First-principles data

compound	case	method	remark	result
freestanding (100)-oriented tetragonal HfO₂ (P42/nmc) thin film with a thickness of 8 cation layers	reference cell for hkl: 3.6 × 3.6 × 5.2 Å, adsorbate loading per face: 3 NH₃ per 37 Å²	PBEsol on r²SCAN+rVV10 geometries	not checked against measurements	surface energy σ (mean of both faces, relative to the crystal and free NH3 at 0 K) 0.21 J/m^2; excess energy over the bulk monoclinic (P21/c) polymorph and free NH₃ molecules at 0 K 195.2 meV per cation; total energy of the corresponding bulk phase relative to the bulk m-phase (P21/c) 134.8 meV per cation
substrate-free ZrO₂ film 6 cation layers thick, cut parallel to the (010) plane of the antipolar Pbca crystal	hkl for a 10.1 × 5.3 × 5.1 Å cell, adsorbate-free, in-plane cell optimized, areas quoted as cleaved	PBEsol on r²SCAN+rVV10 geometries	not checked against measurements	surface energy σ (mean of both faces) 1.55 J/m^2; E − E(bulk monoclinic P21/c) 454.9 meV per cation; total energy of the corresponding bulk phase relative to the bulk m-phase (P21/c) 41.0 meV per cation; magnitude of the vacuum potential step across the slab 0.00 eV
freestanding (112)-oriented tetragonal Hf₀.₅Zr₀.₅O₂ (P42/nmc) thin film with a thickness of 8 cation layers	Miller indices referred to a 3.6 × 3.6 × 5.2 Å cell, alternating Hf and Zr planes, under +1.5% biaxial strain, clean surfaces	one-shot HSE06 on r²SCAN+rVV10 orbitals and geometries	not checked against measurements; it may have no barrier to the lower form; only metastable	surface energy σ (mean of both faces, relative to the equally strained crystal) 1.58 J/m^2; excess energy over the strain-free bulk monoclinic polymorph (P21/c) 603.9 meV per cation